DFT results

N replacing O near the interface of an amorphous Al2O3 layer on amorphous In3GaZn2O8, 0.1 Å into the amorphous In3GaZn2O8 from interface 1, at a site bonded to 1 Al + 1 Ga + 1 In by r²SCAN (remark: one site in one model; the glass itself may hold the carrier; includes a wider rearrangement of the stack; an unsure charge correction; its depth differs with its charge; the same calculation in HSE06 missed its lab check) => transition level above valence band of amorphous In3GaZn2O8 (+3/-1) 1.07 eV